When As2O3 (amorphous) is measured, the shear modulus is 4.5 GPa and the Young's modulus is 11.9 GPa.
Task: estimate the LDA result for arsenolite (diarsenic trioxide).
Answer: shear modulus (Hill average) 14.46 GPa, Young's modulus (Hill average) 35.46 GPa, elastic constant C11 36.88 GPa, elastic constant C12 13.88 GPa and elastic constant C44 16.86 GPa

Task: estimate the MACE-MPA-0+D3(BJ) (machine-learned potential) result for octalithium stannate (Li8SnO6) (P6_3cm, no. 185).
Answer: shear modulus (Hill average) 44.95 GPa, Young's modulus (Hill average) 114.1 GPa, elastic constant C11 140.4 GPa, elastic constant C12 61.98 GPa, elastic constant C13 51.60 GPa and elastic constant C33 132.7 GPa